Computed values

Crystal  Space group  Functional  Remark  net spin moment [μ_B/atom]
LiLaSb2  P4/nmm  r2SCAN+rVV10  -  0.00
Ca$_{2}$H$_{2}$In$_{2}$Yb  I4/mmm, tetragonal  DFT-r2SCAN  -  0.00
copper diphosphide  Pa$\bar{3}$, cubic  DFT-r2SCAN  -  0.00
SiSrZn  P6$_{3}$/mmc, hexagonal  DFT-r2SCAN  -  0.00
GeSe$_{4}$Zn$_{2}$  P$\bar{4}$2m, tetragonal  r2SCAN+rVV10  -  0.00
RhZn$_{2}$  Cmcm, orthorhombic  DFT-PBEsol  -  0.00
Ba$_{3}$Bi$_{5}$Hf  P6$_{3}$/mcm, hexagonal  r2SCAN+rVV10  -  0.00
HI$_{2}$Sc  Immm, orthorhombic  r2SCAN+rVV10  -  0.00
AuSn4  P4/mcc  DFT-PBE  -  0.00
BeGa2S4  I-4  DFT-r2SCAN  -  0.00
Ra2SmBiO6  Fm-3m  DFT-r2SCAN  4f moments left out  0.00
AgBrCl4  I4/mcm  r2SCAN+rVV10  -  0.00
As$_{8}$O$_{13}$  R$\bar{3}$m, rhombohedral  r2SCAN+D4  -  0.00
Ac$_{4}$PdTl$_{12}$  Im$\bar{3}$m, cubic  DFT-r2SCAN  -  0.00
MgGa2As2S4  P-3m1  optB86b-vdW  -  0.00
AcPtSb  F$\bar{4}$3m, cubic  DFT-r2SCAN  -  0.00